Simulation summary

| crystal | symmetry | theory | frequency of the most intense IR-active phonon [cm-1] | integrated intensity of the strongest infrared absorption band [km/mol] | total intensity of the IR-active modes [km/mol] | highest polar LO phonon frequency [cm-1] |
|---|---|---|---|---|---|---|
| CaCoF4 | I41/a | r²SCAN+U and HSE06 | 403 | 457 | 1510 | 524 |
| Ge3N4 | I-43d | r2SCAN meta-GGA | 710 | 6408 | 7405 | 884 |
| BaPdTeO6 | #149 | r2SCAN meta-GGA | 491 | 2955 | 4965 | 678 |
| BaLuFe4O7 | P21 | r²SCAN+U and HSE06 | 345 | 853 | 8855 | 650 |
| Ca4Ta6O19 | #197 | r2SCAN meta-GGA | 268 | 7352 | 37506 | 818 |
| YCd4O(BO3)3 | Cm | r2SCAN meta-GGA | 1232 | 3248 | 13350 | 1351 |
| Ba3Si4P6 | #11 | r2SCAN meta-GGA | 452 | 855 | 5680 | 502 |
| YAu2(SO4)4 | C2/m | r²SCAN and HSE06 | 1129 | 4230 | 17940 | 1285 |
| LaOSe | Cmce | r2SCAN meta-GGA | 265 | 649 | 2046 | 487 |
| Y2As4O9 | #2 | r2SCAN meta-GGA | 614 | 1412 | 10911 | 857 |
| YInS3 | Ama2 | r²SCAN+rVV10 and r²SCAN | 231 | 381 | 2011 | 388 |
| NaCd4P3 | #166 | r2SCAN meta-GGA | 154 | 1952 | 4300 | 303 |
| AuIrS2 | #166 | r2SCAN meta-GGA | 409 | 16.3 | 31.2 | 410 |
| AgGaO2 | #122 | r2SCAN meta-GGA | 458 | 751 | 2087 | 730 |
| LiBaH3 | #221 | r2SCAN meta-GGA | 591 | 10490 | 10906 | 992 |
| Ag3Mg2F7 | #139 | r2SCAN meta-GGA | 555 | 676 | 2741 | 600 |
| CuRuF6 | P-1 | PBEsol+U | 536 | 723 | 2524 | 695 |
| Cs2AgF4 | Cmce | r²SCAN and HSE06 | 365 | 320 | 1145 | 440 |
| Zr2TiNi4Sb4 | #121 | r2SCAN meta-GGA | 244 | 1119 | 3066 | 271 |
| SrCd2As2 | P-3m1 | r²SCAN+rVV10 and r²SCAN | 163 | 883 | 1352 | 204 |
| melilite-type Ba2FeGe2O7 | - | r²SCAN+U and HSE06 | 307 | 1512 | 6370 | 845 |
| SnP3O9 | #149 | r2SCAN meta-GGA | 1011 | 2871 | 10442 | 1352 |
| C2H8Cl2MnN4O2 | #45 | r²SCAN+rVV10 and HSE06 | 3359 | 1652 | 12075 | 3642 |
| NdTaO4 | #15 | r2SCAN meta-GGA | 555 | 1366 | 5991 | 831 |
| SrV2O6 | #21 | r2SCAN meta-GGA | 711 | 1729 | 8176 | 1043 |
| CaNi(SO4)2 | #12 | r²SCAN+U and HSE06 | 1025 | 2296 | 7752 | 1284 |
| α-CdUO4 | - | r2SCAN meta-GGA | 275 | 2798 | 6514 | 701 |
| Pu(SO4)(TeO3) | #14 | r²SCAN+rVV10 and HSE06 | 1099 | 1313 | 9160 | 1264 |
| YBi2O4Cl | P4/mmm | r2SCAN meta-GGA | 285 | 4228 | 6975 | 554 |
| Ca6AlN5 | P63/mcm | r2SCAN meta-GGA | 351 | 2888 | 10060 | 829 |
| RbLiBr2 | #63 | r²SCAN+rVV10 and r²SCAN | 278 | 179 | 574 | 372 |
| joegoldsteinite (MnCr2S4) | - | r²SCAN and HSE06 | 310 | 1182 | 1987 | 390 |